PaNdN2Se (space group I4mm) by DFT (r2SCAN) -> distance to the next valence band 1.07 eV
chalcopyrite-type LiPN2 by DFT (r2SCAN) -> distance to the next valence band 0.39 eV
ordered Sb2Se1.5S1.5 (space group Pmc21) by r2SCAN+rVV10 -> distance to the next valence band 0.00 eV
Rb6IBr2Cl3 (space group C2/m) by r2SCAN+rVV10 -> distance to the next valence band 0.19 eV
strontium tin oxide (SrSnO3) (space group C2221) by DFT (r2SCAN) -> distance to the next valence band 0.00 eV
barium scandium sulfide (BaSc2S4) (space group Cmcm) by DFT (r2SCAN) -> distance to the next valence band 0.00 eV
double perovskite Ba2MgWO6 (space group Fm-3m) by DFT (r2SCAN) -> distance to the next valence band 0.00 eV
RuW2Te4 (space group P1) by r2SCAN+rVV10 -> distance to the next valence band 0.07 eV